Simulation summary

formula	case	functional	remark	ground-state QTAIM charge of Sn [e]	Sn Bader charge (core-hole state, incl. hole charge) [e]	adsorbate's uptake of Bader electrons in response to core ionisation (overstates the charge transfer)
Si0.5Ge0.5(100)-(2×1) with the dangling bond of every dimer atom saturated by one H	Sn atom (in C6H18N3Sn; bonded to 3 N, and to Si of the surface) of the adsorbed product of the step Si-H* + Sn(NMe2)4 → Si-Sn(NMe2)3* + HNMe2, adsorbate coverage of 0.82 per nm²	r2SCAN on r2SCAN+rVV10 geometries	one random arrangement of the alloy; the product may have lower forms	1.61	1.61	0.55